At the G0W0@ωB97X-D3(BJ)//ωB97X-D3(BJ) level, gaseous GeCl3(NEt2) (name: trichloro(diethylamino)germane) shows a binding energy of occupied level 7, counted from the highest, with levels of like energy grouped of 12.9 eV, a binding energy of occupied level 8, counted from the highest, with levels of like energy grouped of 13.4 eV, a binding energy of occupied level 9, counted from the highest, with levels of like energy grouped of 14.0 eV, a binding energy of occupied level 10, counted from the highest, with levels of like energy grouped of 14.0 eV, a binding energy of occupied level 11, counted from the highest, with levels of like energy grouped of 14.1 eV and a binding energy of occupied level 12, counted from the highest, with levels of like energy grouped of 14.9 eV.
At the G0W0@ωB97X-D3(BJ)//ωB97X-D3(BJ) level, gaseous GeF2Br2 (name: dibromodifluorogermane) shows a binding energy of occupied level 7, counted from the highest, with levels of like energy grouped of 16.4 eV, a binding energy of occupied level 8, counted from the highest, with levels of like energy grouped of 17.0 eV and a binding energy of occupied level 9, counted from the highest, with levels of like energy grouped of 19.6 eV.
At the G0W0@ωB97X-D3(BJ)//ωB97X-D3(BJ) level, gaseous PtOBr (name: bromooxoplatinum) (remark: not checked against measurements; a ground state's spin is unsure; spin-contaminated) shows a binding energy of occupied level 7, counted from the highest, with levels of like energy grouped of 11.5 eV, a binding energy of occupied level 8, counted from the highest, with levels of like energy grouped of 12.1 eV, a binding energy of occupied level 9, counted from the highest, with levels of like energy grouped of 12.2 eV, a binding energy of occupied level 10, counted from the highest, with levels of like energy grouped of 12.7 eV, a binding energy of occupied level 11, counted from the highest, with levels of like energy grouped of 13.1 eV and a binding energy of occupied level 12, counted from the highest, with levels of like energy grouped of 13.8 eV.
At the G0W0@ωB97X-D3(BJ)//ωB97X-D3(BJ) level, gaseous CClBrI2 (name: bromochlorodiiodomethane) shows a binding energy of occupied level 7, counted from the highest, with levels of like energy grouped of 12.1 eV, a binding energy of occupied level 8, counted from the highest, with levels of like energy grouped of 14.8 eV, a binding energy of occupied level 9, counted from the highest, with levels of like energy grouped of 15.4 eV and a binding energy of occupied level 10, counted from the highest, with levels of like energy grouped of 19.0 eV.
According to G0W0@ωB97X-D3(BJ)//ωB97X-D3(BJ), gaseous WO2Br2 (name: dibromodioxotungsten) (remark: not checked against measurements) has a binding energy of occupied level 7, counted from the highest, with levels of like energy grouped of 13.9 eV, a binding energy of occupied level 8, counted from the highest, with levels of like energy grouped of 13.9 eV, a binding energy of occupied level 9, counted from the highest, with levels of like energy grouped of 14.2 eV, a binding energy of occupied level 10, counted from the highest, with levels of like energy grouped of 14.4 eV, a binding energy of occupied level 11, counted from the highest, with levels of like energy grouped of 14.7 eV and a binding energy of occupied level 12, counted from the highest, with levels of like energy grouped of 15.1 eV.
At the G0W0@ωB97X-D3(BJ)//ωB97X-D3(BJ) level, gaseous RuO2(OH)2 (name: dihydroxodioxoruthenium) (remark: not checked against measurements) shows a binding energy of occupied level 7, counted from the highest, with levels of like energy grouped of 15.3 eV, a binding energy of occupied level 8, counted from the highest, with levels of like energy grouped of 15.9 eV, a binding energy of occupied level 9, counted from the highest, with levels of like energy grouped of 16.0 eV, a binding energy of occupied level 10, counted from the highest, with levels of like energy grouped of 16.4 eV, a binding energy of occupied level 11, counted from the highest, with levels of like energy grouped of 17.2 eV and a binding energy of occupied level 12, counted from the highest, with levels of like energy grouped of 18.3 eV.
At the G0W0@ωB97X-D3(BJ)//ωB97X-D3(BJ) level, gaseous GeCl3(OPh) (name: trichloro(phenoxy)germane) shows a binding energy of occupied level 7, counted from the highest, with levels of like energy grouped of 12.8 eV, a binding energy of occupied level 8, counted from the highest, with levels of like energy grouped of 12.8 eV, a binding energy of occupied level 9, counted from the highest, with levels of like energy grouped of 13.0 eV, a binding energy of occupied level 10, counted from the highest, with levels of like energy grouped of 13.0 eV, a binding energy of occupied level 11, counted from the highest, with levels of like energy grouped of 14.2 eV and a binding energy of occupied level 12, counted from the highest, with levels of like energy grouped of 14.6 eV.
At the G0W0@ωB97X-D3(BJ)//ωB97X-D3(BJ) level, gaseous CF2Cl (name: chlorodifluoromethyl radical) (remark: not checked against measurements) shows a binding energy of occupied level 7, counted from the highest, with levels of like energy grouped of 16.6 eV, a binding energy of occupied level 8, counted from the highest, with levels of like energy grouped of 17.1 eV, a binding energy of occupied level 9, counted from the highest, with levels of like energy grouped of 18.3 eV, a binding energy of occupied level 10, counted from the highest, with levels of like energy grouped of 19.2 eV, a binding energy of occupied level 11, counted from the highest, with levels of like energy grouped of 19.3 eV and a binding energy of occupied level 12, counted from the highest, with levels of like energy grouped of 20.4 eV.
At the G0W0@ωB97X-D3(BJ)//ωB97X-D3(BJ) level, gaseous PtMe3(NH2) (name: amidotrimethylplatinum) (remark: not checked against measurements) shows a binding energy of occupied level 7, counted from the highest, with levels of like energy grouped of 13.2 eV, a binding energy of occupied level 8, counted from the highest, with levels of like energy grouped of 13.3 eV, a binding energy of occupied level 9, counted from the highest, with levels of like energy grouped of 13.8 eV, a binding energy of occupied level 10, counted from the highest, with levels of like energy grouped of 14.0 eV, a binding energy of occupied level 11, counted from the highest, with levels of like energy grouped of 14.7 eV and a binding energy of occupied level 12, counted from the highest, with levels of like energy grouped of 14.7 eV.
At the G0W0@ωB97X-D3(BJ)//ωB97X-D3(BJ) level, gaseous In(O2CH)2 (name: bis(formato)indium) (remark: not checked against measurements) shows a binding energy of occupied level 7, counted from the highest, with levels of like energy grouped of 14.2 eV, a binding energy of occupied level 8, counted from the highest, with levels of like energy grouped of 15.5 eV, a binding energy of occupied level 9, counted from the highest, with levels of like energy grouped of 15.6 eV, a binding energy of occupied level 10, counted from the highest, with levels of like energy grouped of 16.0 eV, a binding energy of occupied level 11, counted from the highest, with levels of like energy grouped of 16.4 eV and a binding energy of occupied level 12, counted from the highest, with levels of like energy grouped of 17.2 eV.